DFT results

compound  symmetry  case  functional  remark  result
SbZr  P213  (001) surface plane, 8.4 Å thick layer  PBEsol  -  mean distance to the nearest neighbour 2.886 Å; distance between the film's outermost nuclei 7.029 Å; shortest distance between two atoms 2.866 Å
ordered Ga0.5Al0.5As0.5Sb0.5  R3m  (11-20) surface plane, 6.3 Å thick layer  PBEsol  -  mean distance to the nearest neighbour 2.508 Å; distance between the film's outermost nuclei 4.919 Å; shortest distance between two atoms 2.436 Å
Au3Pd  -  (111) slab, thickness ~9 Å, Cu replacing the outermost Au atoms  PBEsol  -  mean distance to the nearest neighbour 2.623 Å; height between the outermost atoms 6.748 Å; distance from a replaced site to the nearest atom of the rest of the film 2.585 Å
hexagonal Li3Sb  P63/mmc  (0001) surface, 8.3 Å film  PBE  -  mean distance to the nearest neighbour 2.660 Å; distance between the film's outermost nuclei 6.533 Å; shortest distance between two atoms 2.611 Å
omega-phase Ti  -  (0001) surface plane, 6.5 Å thick layer  PBEsol  -  mean distance to the nearest neighbour 2.632 Å; distance between the film's outermost nuclei 5.334 Å; shortest distance between two atoms 2.606 Å
GeCSi6  Cm  (010) surface, 5.6 Å film  PBE  -  mean distance to the nearest neighbour 2.107 Å; distance between the film's outermost nuclei 4.575 Å; shortest distance between two atoms 1.786 Å
CaO3Se  Pnma  (110) surface plane, 5.2 Å thick layer  PBE  -  mean distance to the nearest neighbour 1.824 Å; distance between the film's outermost nuclei 4.615 Å; shortest distance between two atoms 1.696 Å
ordered AlP0.5As0.5  P3m1  (11-20) surface plane, 5.9 Å thick layer  PBEsol  -  mean distance to the nearest neighbour 2.365 Å; distance between the film's outermost nuclei 4.468 Å; shortest distance between two atoms 2.314 Å
FeB-type NiY  Pnma  (001) surface plane, 11.0 Å thick layer  PBE  -  mean distance to the nearest neighbour 2.630 Å; distance between the film's outermost nuclei 9.649 Å; shortest distance between two atoms 2.463 Å
GaSTeTl  R3m  2D slab, 4 ML  PBE+D3(BJ)  -  mean distance to the nearest neighbour 2.604 Å; height between the outermost atoms 29.89 Å; mean spacing of the layers 8.210 Å
CoNi3Pt2  -  (100) slab, about 13 Å thick, orientation given in the ordered crystal's axes, with ruthenium in place of the outermost platinum  PBE  -  mean distance to the nearest neighbour 2.513 Å; height between the outermost atoms 10.47 Å; distance from a replaced site to the nearest atom of the rest of the film 2.497 Å
ScSbSe2Te  R3m  sheet, 2 layers  PBE+D3(BJ)  -  mean distance to the nearest neighbour 2.803 Å; height between the outermost atoms 16.40 Å; mean spacing of the layers 9.626 Å
zinc-blende AlP  F-43m  (110) surface, 5.8 Å film  LDA  -  mean distance to the nearest neighbour 2.327 Å; distance between the film's outermost nuclei 4.207 Å; shortest distance between two atoms 2.309 Å
PdPtTe4  P21/c  (010) surface plane, 9.9 Å thick layer  PBEsol  -  mean distance to the nearest neighbour 2.679 Å; distance between the film's outermost nuclei 8.391 Å; shortest distance between two atoms 2.655 Å
Mo  -  (110) surface plane, 20.1 Å thick layer  PBE  -  mean distance to the nearest neighbour 2.698 Å; distance between the film's outermost nuclei 17.71 Å; shortest distance between two atoms 2.653 Å
2H-WS2  P63/mmc  sheet, 5 layers  rev-vdW-DF2  -  mean distance to the nearest neighbour 2.417 Å; height between the outermost atoms 28.10 Å; mean spacing of the layers 6.235 Å
CoGeNiSi  Pmc21  (010) surface plane, 5.8 Å thick layer  PBEsol  -  mean distance to the nearest neighbour 2.247 Å; distance between the film's outermost nuclei 4.495 Å; shortest distance between two atoms 2.214 Å
CoSe  P63/mmc  (10-10) surface plane, 9.2 Å thick layer  PBEsol  -  mean distance to the nearest neighbour 2.352 Å; distance between the film's outermost nuclei 8.038 Å; shortest distance between two atoms 2.314 Å
CrGe2Si2W  Amm2  (010) surface plane, 9.1 Å thick layer  PBE  doubtful  mean distance to the nearest neighbour 2.520 Å; distance between the film's outermost nuclei 7.311 Å; shortest distance between two atoms 2.427 Å
Cr2N2NbW  P4/nmm  (100) surface plane, 9.0 Å thick layer  PBE  doubtful  mean distance to the nearest neighbour 2.012 Å; distance between the film's outermost nuclei 7.996 Å; shortest distance between two atoms 1.860 Å
CdIn2  -  (001) slab, around 8 Å thick, {111} surface in the parent cubic setting, substitutional Ga on the outermost In sites  PBEsol  -  mean distance to the nearest neighbour 2.984 Å; height between the outermost atoms 4.625 Å; distance from a replaced site to the nearest atom of the rest of the film 2.984 Å
ordered W0.5Mo0.5Ge  -  (10-10) slab, thickness ~8 Å, P replacing the outermost Ge atoms  PBEsol  -  mean distance to the nearest neighbour 2.479 Å; height between the outermost atoms 7.069 Å; distance from a replaced site to the nearest atom of the rest of the film 2.442 Å
CeAl3  Pm-3m  (111) surface, 5.0 Å film  r2SCAN  -  mean distance to the nearest neighbour 2.860 Å; distance between the film's outermost nuclei 3.089 Å; shortest distance between two atoms 2.783 Å
CdPbTe2  R-3m  (11-20) surface plane, 4.4 Å thick layer  LDA  -  mean distance to the nearest neighbour 2.803 Å; distance between the film's outermost nuclei 2.400 Å; shortest distance between two atoms 2.754 Å
Ca2GaSn  Amm2  (010) surface plane, 9.1 Å thick layer  PBEsol  -  mean distance to the nearest neighbour 2.901 Å; distance between the film's outermost nuclei 6.589 Å; shortest distance between two atoms 2.679 Å
C3NbTaTi  Imm2  (010) surface plane, 6.7 Å thick layer  PBE  -  mean distance to the nearest neighbour 2.148 Å; distance between the film's outermost nuclei 4.530 Å; shortest distance between two atoms 2.076 Å
HfSSe  C2/m  sheet, 2 layers  r2SCAN+D3(BJ)  -  mean distance to the nearest neighbour 2.573 Å; height between the outermost atoms 9.265 Å; mean spacing of the layers 6.093 Å
B6Ca  Pm-3m  (110) surface plane, 14.6 Å thick layer  r2SCAN  -  mean distance to the nearest neighbour 1.856 Å; distance between the film's outermost nuclei 13.42 Å; shortest distance between two atoms 1.635 Å
TiSiC2  P63mc  (11-20) surface, 4.8 Å film  PBE  -  mean distance to the nearest neighbour 1.873 Å; distance between the film's outermost nuclei 3.308 Å; shortest distance between two atoms 1.792 Å
As2BGa2Sb  P3m1  (11-20) surface plane, 3.9 Å thick layer  r2SCAN  -  mean distance to the nearest neighbour 2.232 Å; distance between the film's outermost nuclei 2.536 Å; shortest distance between two atoms 2.014 Å
F2Pb  P41212  (001) surface plane, 10.0 Å thick layer  r2SCAN  -  mean distance to the nearest neighbour 2.318 Å; distance between the film's outermost nuclei 8.559 Å; shortest distance between two atoms 2.275 Å
epsilon-In2S3  -  (0001) surface plane, 11.6 Å thick layer  LDA  -  mean distance to the nearest neighbour 2.535 Å; distance between the film's outermost nuclei 8.941 Å; shortest distance between two atoms 2.467 Å